DFT results

Q: What does r2SCAN meta-GGA give for trigonal Ca<sub>9</sub>Ge<sub>3</sub>O<sub>2</sub> (P-3m1)?
A: The bulk modulus is 52 GPa.

Task: estimate the r2SCAN meta-GGA result for triclinic Y<sub>4</sub>Ti<sub>3</sub>O<sub>12</sub> (P1).
Answer: phonon thermal conductivity κ<sub>ph</sub> in the direction where it is highest, from the Boltzmann equation with r2SCAN at 300 K 5.01 W/m-K

Task: estimate the HSE06 hybrid DFT result for CaWO4 (I41/a).
Answer: computed minimum vertical gap between the valence and conduction bands 5.71 eV

Task: estimate the HSE06 hybrid DFT result for monoclinic ordered CuGaTe<sub>0.5</sub>S<sub>1.5</sub> (C2).
Answer: atomic volume 21 Å3/atom